Calculations on the gas-phase dissociative ionization e⁻ + SiCl3(SH) → SiCl2(SH)⁺ + Cl + 2 e⁻ with B2GP-PLYP-D3(BJ)//ωB97X-D3(BJ) (remark: not checked against measurements) yield a reaction threshold energy from thermochemistry at 0 K of 11.90 eV.